Calculated properties

Ag2Cu5Ni (Pmmm), Zn substitutional on Cu (next to 2 Ag and 10 Cu), 1 in 20 by DFT-PBEsol → energy of substitution -0.39 eV
AtBaBiSr (R3m), neutral Ba on the Sr site, 28-atom cell by DFT-HSE06 → calculated largest E_g near the Fermi energy 1.445 eV, calculated energy separation between the highest filled and lowest empty states 1.445 eV